Within r²SCAN-D4//ωB97X-D3(BJ), gaseous Ni(CH3NC(CH3)NCH2)(Me-amd) (Me-amd: N,N'-dimethylacetamidinate) (remark: spin-contaminated) is found to have an energy of the quartet relative to the doublet of 43.7 kJ/mol.
Within r²SCAN-D4//ωB97X-D3(BJ), gaseous Ir(OOH)F5 (remark: spin-contaminated; strong spin-orbit coupling is left out) is found to have an energy of the quartet relative to the doublet of 20.4 kJ/mol.